Calculated properties

| formula | space group | system | method | remark | result |
|---|---|---|---|---|---|
| K2CoV2O7 | P-421m | F substituting for O (next to 2 V), 1 in 14 | r2SCAN meta-GGA | - | total spin moment per cell 7 μB; largest single-site spin moment (m_max) 2.499 μB |
| Y2IrPd3Ga4 | #115 | neutral vacant palladium site (Vac_Pd) (4-fold site), supercell size: 30 atoms | TM | - | electronic density of states near the Fermi level (within about 0.4 eV) 0.564 states/eV per atom |
| (100)-oriented ordered AgTe0.5S0.5 surface | #36 | 6.7 Å thick film | DFT (PBEsol) | - | electron affinity χ 4.2 eV |
| BaMo3Se3 | #176 | - | optPBE-vdW | - | electronic density of states near the Fermi level (within about 0.4 eV) 0.559 states/eV per atom |
| KHgS | C2/m | - | DFT (PBEsol) | - | electron band mass 0.34 m_e |
| Pb3SnSe4 | Cmmm | Au substituting for Pb (site 1 of 2), 1 in 12 | DFT (PBEsol) | - | lattice parameter a 8.531 Å; cell length b 12.04 Å; c 4.280 Å; ⟨d⟩ from the doped site to its 6 NNs 2.923 Å; relative change in volume per atom -1.502 % |
| Pd2Cu7AlSn2 | #44 | - | HSE06 hybrid DFT | doubtful: it includes the strain energy of another functional's geometry | heat of formation -0.3 eV/atom |
| Ba2In2O5 (barium indate) | #15 | zinc-on-indium substitution (Zn_In), 1-in-8 replacement | WC | - | total spin moment per cell 1 μB; largest single-site spin moment (m_max) 0.446 μB |